Mn1 Ni2 Sc1 [No. 123] by revTPSS → mean density of states in a window of roughly ±0.4 eV centred on E$_{F}$ 0.636 states/eV per atom, spin polarization ratio near the Fermi energy -52.22 %, maximum spin magnetic moment on a single atom 3.531 μB
Be3MgSeTe3 [R3m] by DD-RSH-CAM → calculated minimum vertical band gap 2.868 eV